Computed values

We ran DFT-HSE06 on Sr2Ni3AuZn4 (space group Amm2) (remark: doubtful) and found that its ΔH_mix relative to SrAu2Zn2 (I4/mmm) and SrNi2Zn2 (I4/mmm) is -3.008 meV per atom.